Lu2Sc6SbAs7 (space group Imm2), -1% uniaxial strain along [010]
functional: DFT-PBEsol
calculated band gap: 0.00 eV

C$_{4}$H$_{7}$BrINTe$_{2}$ (space group Cc), uniaxial [001] strain of -1%
functional: r²SCAN+SOC
calculated band gap: 2.10 eV

Ga$_{3}$Co$_{4}$V (space group Cmcm), P = 2.5 GPa
functional: DFT-PBEsol
calculated band gap: 0.00 eV

CdMgCa$_{2}$Sr$_{2}$P$_{4}$ (space group Cm), uniaxial [100] strain of +1%
functional: DFT-r2SCAN
calculated band gap: 1.48 eV

SnCoIrCr (space group F-43m)
functional: DFT-PBEsol
calculated band gap: 0.00 eV

PtCr$_{3}$ (space group Pm-3m)
functional: DFT-HSE06
calculated band gap: 0.00 eV

TiNb$_{2}$SiC$_{4}$ (space group P3m1)
functional: DFT-HSE06
calculated band gap: 0.00 eV

NaAgH2S2 (space group Pm)
functional: GW (G₀W₀@PBEsol)
calculated band gap: 2.94 eV

Ag$_{6}$AsPS$_{6}$ (space group R3)
functional: vdW-DF2
calculated band gap: 1.33 eV

Mg$_{5}$OSe$_{4}$ (space group Immm)
functional: DFT-HSE06
calculated band gap: 2.25 eV

Cu3SiTe4 (space group I-42m)
functional: DFT-HSE06
calculated band gap: 0.00 eV

ordered InP$_{0.25}$Sb$_{0.75}$ (space group I-42m)
functional: CAM-B3LYP
calculated band gap: 2.40 eV